DFT results

| compound | symmetry | system | method | remark | result | experiment |
|---|---|---|---|---|---|---|
| In8P7As | R3 | - | PET-MAD-S 1.6 (machine-learned potential) | - | atomic volume 24.0 Å3/atom | - |
| stannite-type copper cadmium tin selenide | - | +1% biaxial strain in the (001) plane | PBE | - | lattice constant a 5.968 Å; lattice constant c 11.44 Å; crystal density 5.492 g/cm3; avg. NN distance rNN 2.501 Å; minimum first-shell coordination distance d_min of Cu 2.447 Å; maximum first-shell Cu–neighbour separation r_max 2.447 Å | unstrained Cu2CdSnSe4 (stannite, I-42m): density = 5.778 g/cm³ (300 K, X-ray); unstrained Cu2CdSnSe4 (tetragonal, I-42m): a = 5.832 Å |
| BaSrZr2O6 | Pmm2 | - | PBEsol | - | crystal density 5.806 g/cm3; avg. NN distance rNN 2.209 Å; lattice constant a 4.155 Å; b 8.303 Å; lattice constant c 4.173 Å; mean distance d_avg of the 6 nearest atoms from the Zr site 2.082 Å | - |
| MgZnSe2 | P3m1, #156 | - | LDA | doubtful: it includes the strain energy of another functional's geometry | energy per atom referenced to the R3m structure 0.86 meV atom⁻¹ | - |
| Ti3SeS2 | P-6m2 | +1% uniaxial strain along [0001] | PBEsol | doubtful | density of states within about 0.2 eV of the Fermi energy 0.198 states/eV per atom | - |
| Hf3ZrSSe7 | - | 2D form | HSE03 | - | calculated Eg^dir 0.995 eV | - |
| HfSSe | P3m1, #156 | +1% biaxial strain in the (0001) plane, other dimensions held | GW (G₀W₀@PBE) | - | calculated Eg^dir 2.556 eV | - |
| Ga6AlSb7 | Imm2 | at 6 GPa | LAK | - | CBM effective mass 0.15 m₀ | - |
| Pb3STe2 | I4/mmm, #139 | - | HSE03 | - | calculated Eg 0.61 eV | - |
| Sn3S5Se | P3m1 | -1.5% biaxial strain in the (0001) plane | r²SCAN+D3(BJ) | - | CBM effective mass 0.37 m₀ | - |
| W2SSe3 | Pmn21, #31 | - | PBE+D3(BJ) | without LO-TO splitting | highest Γ-point phonon frequency 392 cm^-1 | - |
| Ca2MgHgN2I2 | Cmm2, #35 | - | PBEsol | doubtful | reciprocal of the direction-averaged inverse hole effective mass 1.602 m₀ | - |
| Sn3GeO8 | C2/m | -3% biaxial strain in the (001) plane | PBEsol | - | atomic volume 11.2 Å3/atom | - |
| FeNi7 | Fm-3m | - | PBE | - | density of states within about 0.2 eV of the Fermi energy 1.234 states/eV per atom; spin polarization near EF -75.95 %; highest spin moment of any atom 2.886 μB | - |
| NbWMo2Se8 | P-6m2 | - | r²SCAN+rVV10 | - | lattice constant a 3.347 Å; lattice constant c 26.09 Å; crystal density 7.222 g/cm3; avg. NN distance rNN 2.549 Å; minimum first-shell coordination distance d_min of Mo 2.538 Å; maximum first-shell Mo–neighbour separation r_max 2.539 Å | - |
| MoCo2 | P63/mmc | - | EAM (force field) | without LO-TO splitting | highest Γ-point phonon frequency 403 cm^-1 | - |